Simulation summary

- short-circuited Cr/PbTiO3/Cr heterostructure (tetragonal P4mm film, all layers (001)-oriented), 17 cation planes thick, ending in TiO2, bcc Cr strained to fit the film, abrupt single-domain model: RPBE on r²SCAN+rVV10 geometries (remark: the same calculation in r2SCAN+rVV10 missed its lab check; carriers spilled into the film in r2SCAN+rVV10, so barriers and fields reflect a pinned band edge, not the interface; includes any change in the interface's bonding) electron barrier change ΔΦ_n upon polarization switching (away from the electrode minus toward it) 0.48 eV
- a-SiCN:H with 39 at.% H (modeled as Si36N22C28H54), reaction Si-CH3 + HF → Si-F + CH4 of one molecule with one Si-CH3 bond, at one 1.85 Å bond picked for a low product, with the attacked Si bonded to 2 N and 2 C, and the leaving C to 3 H and 1 Si at angles of 108°, 110° and 114° to the bond: r²SCAN+rVV10 (remark: the glass is a bond-switching model) ΔZPE of the pre-reaction complex (vs. free molecule + bare glass) 0.07 eV, zero-point contribution to the reaction energy (referenced to the isolated molecule and the empty glass, by-product in the gas phase) 0.01 eV